DFT results

According to DFT-r2SCAN, Tc$_{33}$Ni$_9$Pd$_{22}$ (space group No. 187) has a shear modulus of 102 GPa and a Young's modulus of 270 GPa.
At the DFT-r2SCAN level, the (011) surface plane of Al$_2$VO$_4$ (space group No. 74) shows a surface energy of 1.85 J/m2.
According to DFT-HSE06, Ba$_2$ThZrO$_6$ (space group No. 14) has a formation energy of -3.41 eV/atom.
According to DFT-r2SCAN, the (001) surface plane of Ra$_8$SnO$_6$ (space group No. 139) has an adsorption energy of whole CH4 in r2SCAN of -0.10 eV.
At the r2SCAN+rVV10 level, the (105) surface of Sr2CaF6 (space group I4/mmm) shows a surface energy of 0.73 J/m2.
According to r2SCAN+rVV10, the (100) surface plane of magnesium carbonate (space group No. 62) has a semilocal ionisation energy of 7.36 eV and a semilocal electron affinity of 2.21 eV.
According to DFT-PBEsol, AgFe$_2$SnSe$_6$ (space group No. 2) has a net magnetic moment of 0.00 μB/atom.
At the DFT-r2SCAN level, Fe$_2$OsRh (space group No. 225) shows a formation energy of -0.02 eV/atom.
At the r2SCAN+rVV10 level, Na$_2$ZnH$_2$Te (space group No. 62) shows a calculated band gap of 2.83 eV.
At the DFT-r2SCAN level, the (-111) surface plane of Ni$_8$GeSi$_7$ (space group No. 2) (ISPIN = 1) shows a work function of 4.70 eV.
According to DFT-r2SCAN, Bi6IrO12 (space group R-3) has a bulk modulus of 76 GPa.
At the DFT-r2SCAN level, ZnTa27WSi8N40 (space group P3m1) shows a calculated band gap of 0.00 eV.
According to r2SCAN+rVV10, InSbSe (space group No. 6) has a volume of 33.4 Å³/atom.
At the r2SCAN+rVV10 level, the (100) surface plane of IrTe$_3$ (space group No. 204) shows a surface energy of 0.17 J/m2.
According to DFT-r2SCAN, WMn$_4$Ni$_8$Cd$_8$ (space group No. 83) has a bulk modulus of 52 GPa.
According to r2SCAN with independent particles and HSE06's gap, at long wavelengths, Ba$_4$SrH$_4$(CN$_2$)$_3$ (space group No. 127) (gap: HSE06, wavelength: 589, thickness: 500) has a long-wave refractive index by independent particles of 1.90 and a long-wave birefringence by independent particles of 0.152.